Simulation summary

At the rev-vdW-DF2 level, solid CaMg(hmds)4 (molecular crystal, space group P-1, 2 formula units per primitive cell, an ordered model of a disordered crystal) shows a Mg-N bond length (avg.) of 2.076 angstrom, a Ca-N bond length (avg.) of 2.421 angstrom, a mean bridged Ca-Mg distance of 3.205 Å, a nearest H–H distance between neighbouring molecules of 2.15 angstrom, a smallest intermolecular C–H separation of 2.89 angstrom and a smallest intermolecular Si–H separation of 3.44 angstrom.